Compound	System	Theory	Remark	per-bond log10 TST rate (rate in s⁻¹) for 1 M etchant at T = 80 °C
breaking of the silicon-silicon bond in SiH(SiH₃)₂-SiH₃ (a molecular model of silicon) by the HF₂⁻ ion in water	6 extra explicit H2O, [etchant] = 1 M, associative pathway	LC-ωPBE-D3(BJ)/SMD//B3LYP-D4	this method missed its lab check; the change with temperature is unreliable; rough, as its top isn't a saddle	-9.7